Calculated properties

crystal	case	method	remark	E − EV of amorphous InGaZnO4 for the vertical +1 → 0 transition [eV]	Franck-Condon shift in the final state of the +1 → 0 charge transition [eV]	E − EV of amorphous InGaZnO4 for the vertical 0 → +1 transition [eV]	Franck-Condon shift in the final state of the 0 → +1 charge transition [eV]	mass-weighted distortion ΔQ (+1/0) [amu^½ Å]
V_O near the a-SiO2/a-InGaZnO4 interface, model 2	site with 1 In and 2 Zn neighbors in amorphous InGaZnO4, 1.2 Å away from interface 1	HSE	one site in one model; a metastable level; the glass itself may hold the carrier; this method missed its lab check; includes rebonding	3.20	1.07	0.56	1.57	9.1